DFT results

We ran r2SCAN meta-GGA on V₂(CN₂)N₂ (space group C2/m) and found that its elastic shear modulus is 56 GPa and its Young's modulus E is 139 GPa.
When GdNbSiN₄ (space group P2₁/c) is calculated with r2SCAN meta-GGA, the formation energy from the elements is -1.44 eV per atom.
We ran r2SCAN+rVV10 on AgTaSb₂S₆ (space group P1̄) and found that its mass density is 5.12 g cm⁻³, its energy relative to competing phases is 35 meV/atom and its cohesive energy of the solid is 4.09 eV per atom.
We ran r2SCAN+rVV10 on PtTiF₇ (space group P1) and found that its calculated minimum direct energy gap is 1.57 eV.
When NaCdAs (space group P6₃mc) is calculated with r2SCAN meta-GGA, the bulk modulus B is 47 GPa.
We ran HSE06+D3 on Ni₂O(OH)₂ (space group R3̄m) and found that its formation energy from the elements is -1.30 eV per atom.
When NbP2 (space group C2/m) is calculated with r2SCAN meta-GGA, the bulk modulus B is 160 GPa.
We ran r2SCAN meta-GGA on Mn₃Zn (space group P4/mmm) and found that its formation energy from the elements is -0.07 eV per atom.
When Cd2MnO4 (space group I4/mmm) is calculated with r2SCAN meta-GGA, the largest atomic magnetic moment is 2.38 Bohr magnetons, the spontaneous magnetization is 0.00 T and the min(E_non-FM) − EFM is -63 meV per magnetic atom.
We ran r2SCAN+rVV10 on CoGeMoSe6 (space group P21/c) and found that its formation energy from the elements is -0.41 eV per atom.
When DyV₂O₄ (space group Fddd) is calculated with r2SCAN+U (remark: 4f moments left out), the magnetic moment per atom is 0.00 μB per atom.
We ran r2SCAN+rVV10 on Ca₃₈Mn₇Bi₁₅N₁₅ (space group P4/mmm) and found that its mass density is 5.33 g cm⁻³, its energy relative to competing phases is 19 meV/atom and its cohesive energy of the solid is 4.03 eV per atom.
We ran HSE06 hybrid DFT on Zn2GeSe4 (space group I-4) and found that its magnetic moment per atom is 0.00 μB per atom.
We ran r2SCAN+U on kotoite-type cobalt orthoborate and found that its formation energy from the elements is -1.93 eV per atom.
We ran r2SCAN+U on Ni₂InAlO₅ (space group P2₁) and found that its mass density is 5.88 g cm⁻³ and its energy relative to competing phases is 39 meV/atom.
We ran HSE06 hybrid DFT on Li2Se2O7 (space group P-1) and found that its magnetic moment per atom is 0.00 μB per atom.
When La₂MnN₃ (space group Immm) is calculated with r2SCAN meta-GGA, the elastic shear modulus is 83 GPa and the Young's modulus E is 209 GPa.
We ran r2SCAN meta-GGA on TiV₃S₄ (space group P3̄m1) and found that its magnetic moment per atom is 0.00 μB per atom.
We ran r2SCAN+rVV10 on Al₂SnAs₂ (space group P3) and found that its magnetic moment per atom is 0.00 μB per atom.
When the (013) surface of BiThPaO6 (space group Imm2) is calculated with r2SCAN meta-GGA, the specific surface energy is 0.86 J m-2.
When CuTiS₂ (space group P2₁/m) is calculated with r2SCAN+rVV10, the formation energy from the elements is -1.11 eV per atom.
We ran r2SCAN+rVV10 on La₂BiS₅ (space group P1̄) and found that its cell volume per atom is 24.9 Å³/atom.
When CaB₂C₂ (space group Cmce) is calculated with the RPA on formation and cohesion (on r2SCAN's orbitals), the RPA atomization energy per atom is 5.77 eV per atom and the RPA-calculated E_form is -0.38 eV per atom.
We ran r2SCAN+rVV10 on Hf₄S₅ (space group Pca2₁) and found that its mass density is 8.85 g cm⁻³, its energy relative to competing phases is 44 meV/atom, its cohesive energy of the solid is 6.40 eV per atom and its DOS at EF is 0.15 per eV per atom.